Compound	Symmetry	Case	Theory	Remark	²⁷Al isotropic hyperfine coupling constant [MHz]	b(²⁷Al) = (A$_∥$ − A$_{iso}$)/2 [MHz]
θ-Al2O3	C2/m	vacancy of Al next to a vacancy of O, charge -2, spin 1/2, on the Al site with 4 O at a mean 1.77 Å and the O site with 3 Al at a mean 1.83 Å, about Cs symmetry, nucleus: Al with 6 O at 1.84 to 1.96 Å, part of the defect, 4.75 Å from the atom with the most spin	HSE06 hybrid DFT	the isotropic part lacks core polarization	-0.41	0.28